Calculated properties

Formula & Symmetry & Method & Cell volume per atom [Å³ per atom] \\
\hline
InGaTe2 & P-3m1 & PBE+D3(BJ) & 32.6 \\